Calculated properties

* K2NiF4-type Ca2SiO4, substitutional vanadium on the Ca site, 1 out of 10: HSE06 hybrid DFT computed largest gap near EF 4.255 eV, computed energy separation between the highest filled and lowest empty states 4.255 eV, net spin magnetic moment per cell 3 μB, maximum spin magnetic moment on a single atom 2.685 μB
* Y5Ir4In [P4/mmm], (110) surface, 9.4 Å film: HSE06 hybrid DFT (remark: doubtful) density of states N(E) averaged over approximately EF ± 0.2 eV 0.489 states/eV per atom
* wolframite-type TaScO4, substitutional Y on the Sc site (Y_Sc), 1 out of 4: DFT (PBEsol) computed largest gap near EF 4.166 eV, computed energy separation between the highest filled and lowest empty states 4.166 eV
* Au2Nb [P6/mmm, #191], substitutional Li on the Nb site (Li_Nb), 1 out of 9: r2SCAN meta-GGA density of states N(E) averaged over approximately EF ± 0.4 eV 0.373 states/eV per atom
* AgLaSeTe [P21/c, #14], neutral Se-on-Te antisite defect (Se_Te), pure-element reservoirs, 32-atom supercell: r2SCAN meta-GGA formation energy E_f -0.3 eV
* Sc4P3Te [P63/mmc, #194]: DFT (PBEsol) density of states N(E) averaged over approximately EF ± 0.4 eV 0.254 states/eV per atom
* Cu3Au-type Pd3Mn, neutral Mn-site vacancy (V_Mn), 32-atom host supercell, Mn-rich regime: r2SCAN meta-GGA formation energy E_f 2.7 eV
* ThBrCl [P21/m, #11], substitutional Se on the Br site (Se_Br), 1 out of 8: rMS-RPBEl density of states N(E) averaged over approximately EF ± 0.4 eV 0.463 states/eV per atom
* Ni5Pt4Fe4 [I4/m, #87]: DFT (PBEsol) magnetic moment 1.3 μB per atom
* BiNa2Cs(10-10) surface [P-3m1, #164], 9.7 Å thick film: DFT (PBEsol) density of states N(E) averaged over approximately EF ± 0.2 eV 0.203 states/eV per atom
* W3V4Ti2 [P-3m1, #164]: MACE-MPA-0 (machine-learned potential) Voigt–Reuss–Hill shear modulus 44.77 GPa, modulus of elasticity (Hill average) 125.1 GPa, C11 264.9 GPa, C12 167.3 GPa, C13 179.6 GPa, C33 235.4 GPa
* HgCd2S2Se [Imm2, #44], substitutional P on the Se site (P_Se), 1 out of 5: r2SCAN meta-GGA cell parameter a 4.176 Å, lattice parameter b 4.213 Å, lattice parameter c 18.04 Å, ⟨dNN⟩ (dopant site, 4-fold coordination) 2.485 Å, relative change in volume per atom -0.960 %